Computed values

Ag on Hf's site in HfZrO4 [Pc] (polar orthorhombic phase, Hf and Zr in alternate (001) planes, charge 0, spin 1/2, about C1 symmetry, nucleus: Ag with 5 O at 1.99 to 2.53 Å, part of the defect, 2.53 Å from the atom with the most spin) was studied in DD-PBE0 on HSE06 geometries (remark: transition-metal guests' couplings missed their lab check; the orbital term is left out, and may be large), where its axial ¹⁰⁷Ag hyperfine coupling b (A∥ = a + 2b) equals -3.88 MHz.